{"formula": "C vacancy with added 2 H near the interface of nitrided SiO2 on the polar faces of 4H-SiC", "case": "3.8 Å into 4H-SiC from interface 1, Si face (0001) of 4H-SiC against nitrided SiO₂", "xc": "HISS", "remark": "one site in one model; not checked against measurements", "ΔE_rxn of passivation by atom exchange with molecular H₂ (< 0 if exothermic, mid-gap Fermi level in 4H-SiC) [eV]": -0.39}
{"formula": "N vacancy with added H near the interface of Si₃N₄ on the polar faces of GaN", "case": "6.0 Å into the GaN from its (000-1) nitrogen-face interface with Si₃N₄ (interface 2)", "xc": "r2SCAN meta-GGA", "remark": "one site in one model; the passivant doesn't stay bonded at the defect; not checked against measurements", "ΔE(passivation) with H₂ molecules as the source or sink of atoms, for εF at midgap in GaN (negative values exothermic) [eV]": 0.38}
{"formula": "dangling bond on a Si atom bonded to three N, with H added, near the interface of Si₃N₄ on the polar orientations of Al₀.₂₅Ga₀.₇₅N", "case": "1.0 Å deep in a-Si₃N₄ on N-face Al₀.₂₅Ga₀.₇₅N (000-1), interface 2", "xc": "HISS", "remark": "one site in one model; a lower structure may be missing; not checked against measurements", "ΔE(passivation) with H₂ molecules as the source or sink of atoms, for εF at midgap in Al₀.₂₅Ga₀.₇₅N (negative values exothermic) [eV]": -0.49}
{"formula": "Si on Ga's site with added H near the interface of Al2SiO5 on GaN(0001)", "case": "3.5 Å into the GaN from its (0001) gallium-face interface with Al₂SiO₅ (interface 1)", "xc": "HISS", "remark": "one site in one model; the passivant doesn't stay bonded at the defect; not checked against measurements", "ΔE(passivation) with H₂ molecules as the source or sink of atoms, for εF at midgap in GaN (negative values exothermic) [eV]": 1.14}
{"formula": "C on O's site with added H near the interface of amorphous SiO2 on amorphous InGaZnO4 (model 2)", "case": "6.6 Å into the amorphous InGaZnO4 from interface 1", "xc": "HISS", "remark": "one site in one model; includes a wider rearrangement of the stack; an unsure charge correction; the passivant doesn't stay bonded at the defect; its depth differs with its charge; not checked against measurements", "energy of reaction for passivation, atoms referenced to H₂ molecules, Fermi energy at midgap of a-InGaZnO₄ (negative = exothermic) [eV]": -1.94}
{"formula": "V_Si plus added H close to the interface between Si₃N₄ and Si(001)", "case": "1.2 Å deep in Si, measured from interface 1", "xc": "HSE06 hybrid DFT", "remark": "one site in one model; includes a wider rearrangement of the stack; the carrier is trapped on other atoms nearby; not checked against measurements", "passivation reaction energy referenced to molecular H₂ (EF at Si mid-gap, negative = exothermic) [eV]": -1.76}
{"formula": "P on Si's site with added H near the interface of HfSiO4 on Si(001)", "case": "3.2 Å into the Si from interface 1, the upper (001) face of Si against HfSiO4", "xc": "HSE06 hybrid DFT", "remark": "one site in one model; its depth differs with its charge; not checked against measurements", "passivation reaction energy referenced to molecular H₂ (EF at Si mid-gap, negative = exothermic) [eV]": 0.35}
{"formula": "O vacancy with added H near the amorphous HfO₂/amorphous InGaZn₄O₇ interface", "case": "0.6 angstroms inside the InGaZn₄O₇ (amorphous) from interface 1", "xc": "HSE06 hybrid DFT", "remark": "one site in one model; the defect moves or rebonds away from this site; a lower state of another sort isn't counted; a lower structure may be missing; the passivant doesn't stay bonded at the defect; a nearby site is lower; includes a wider rearrangement of the stack; its depth differs with its charge; not checked against measurements", "energy of reaction for passivation, atoms referenced to H₂ molecules, Fermi energy at midgap of a-InGaZn₄O₇ (negative = exothermic) [eV]": -2.52}
{"formula": "interfacial As dangling bond backed by two Ga and one Al, with H added, in Al₂O₃ on As-terminated GaAs(001)", "case": "depth 1.0 Å in GaAs from interface 2, between its lower As-terminated (001) face and Al₂O₃", "xc": "r2SCAN meta-GGA", "remark": "one site in one model; a lower structure may be missing; leaves out a rebonding of the stack that the other functionals include; not checked against measurements", "ΔE(passivation) with H₂ molecules as the source or sink of atoms, for εF at midgap in GaAs (negative values exothermic) [eV]": 0.30}
{"formula": "O vacancy with added H near the amorphous HfO₂/amorphous SiO₂ interface", "case": "0.8 angstroms inside the SiO₂ (amorphous) from interface 1", "xc": "r2SCAN meta-GGA", "remark": "one site in one model; not checked against measurements", "energy of reaction for passivation, atoms referenced to H₂ molecules, Fermi energy at midgap of a-HfO₂ (negative = exothermic) [eV]": 0.24}
{"formula": "regular As–As bond carrying 2 additional H atoms, near the Al₂O₃/As-terminated In₀.₅Ga₀.₅As(001) interface", "case": "depth 1.2 Å in In₀.₅Ga₀.₅As from interface 2, between its lower As-terminated (001) face and Al₂O₃", "xc": "r2SCAN meta-GGA", "remark": "one site in one model; a lower state of another sort isn't counted; not checked against measurements", "ΔE(passivation) with H₂ molecules as the source or sink of atoms, for εF at midgap in In₀.₅Ga₀.₅As (negative values exothermic) [eV]": -0.52}
{"formula": "Mg on Ga's site with added H near the interface of Al2O3 on Al0.25Ga0.75N(0001)", "case": "3.5 Å into the Al₀.₂₅Ga₀.₇₅N from its (0001) gallium-face interface with Al₂O₃ (interface 1)", "xc": "HISS", "remark": "one site in one model; its depth differs with its charge; not checked against measurements", "ΔE(passivation) with H₂ molecules as the source or sink of atoms, for εF at midgap in Al₀.₂₅Ga₀.₇₅N (negative values exothermic) [eV]": -0.38}
{"formula": "2H-decorated Si vacancy near the Si₄O₅N₂/Si(001) interface", "case": "1.0 Å deep in Si, measured from interface 1", "xc": "r2SCAN meta-GGA", "remark": "one site in one model; includes a wider rearrangement of the stack; not checked against measurements", "passivation reaction energy referenced to molecular H₂ (EF at Si mid-gap, negative = exothermic) [eV]": -1.81}
{"formula": "C on Ga's site with added H near the interface of SiO2 on the polar faces of GaN", "case": "3.7 Å into the GaN from interface 1, the Ga face, (0001), of GaN against SiO2", "xc": "HSE06 hybrid DFT", "remark": "one site in one model; the passivant doesn't stay bonded at the defect; not checked against measurements", "ΔE(passivation) with H₂ molecules as the source or sink of atoms, for εF at midgap in GaN (negative values exothermic) [eV]": -0.89}
{"formula": "V_O + H near the interface of amorphous SiO₂ on single-layer MoS₂", "case": "1.8 angstroms inside the SiO₂ (amorphous) from interface 1", "xc": "HISS", "remark": "one site in one model; not checked against measurements", "passivation reaction energy (negative = exothermic) with H₂ molecules as the reservoir, EF at mid-gap of monolayer MoS₂ [eV]": -0.49}
{"formula": "N_O + H near the interface of amorphous HfO₂ on amorphous InGa₃Zn₂O₈", "case": "0.6 angstroms inside the InGa₃Zn₂O₈ (amorphous) from interface 1", "xc": "HSE06 hybrid DFT", "remark": "one site in one model; includes a wider rearrangement of the stack; an unsure charge correction; the passivant doesn't stay bonded at the defect; not checked against measurements", "energy of reaction for passivation, atoms referenced to H₂ molecules, Fermi energy at midgap of a-InGa₃Zn₂O₈ (negative = exothermic) [eV]": -1.79}